Calculated properties

Q: What does HSE06 give for the Te–vacancy pair (Te_Si–Vac_Si) in diamond cubic silicon in Fd-3m, no. 227 (charge +1, spin 1/2, about Cs symmetry, nucleus: Si with 4 Si at 2.36 Å, 3.81 Å from the atom with the most spin)?
A: The local spin population from Voronoi analysis is 0.036 electrons, the PAW-sphere s spin population of the atom is 0.003 electrons, the spin-up minus spin-down p occupation in the atom's PAW sphere is 0.014 electrons and the integrated d spin density inside the atomic PAW sphere is 0.001 electrons.

Q: What does PBEsol on HSE06 geometries give for C on Si's site next to N on O's site in alpha-quartz SiO2 in P3221 (charge 0, spin 1/2, about C1 symmetry, nucleus: Si with 4 O at 1.61 to 1.64 Å, 3.62 Å from the atom with the most spin)?
A: The local spin population from Voronoi analysis is 0.003 electrons.